Calculated properties

[r2SCAN] silver aluminum gallium telluride Ag2AlGaTe4 [I-4, No. 82]: electron effective mass m* = 0.11 m_0
[PBE] copper chromium sulfide CuCrS2 [R3m, No. 160], (11-20) slab, film thickness 5.2 Å: max. atomic spin moment ms = 3.253 Bohr magnetons
[PBEsol] Fe2PtPd [Pmmm]: average volume per atom = 13 Å^3/atom
[SevenNet-l3i5 (machine-learned potential)] intermetallic RuNi(110) surface [P4/mmm, No. 123], film thickness 7.3 Å: γ_surf = 2.3 J m⁻²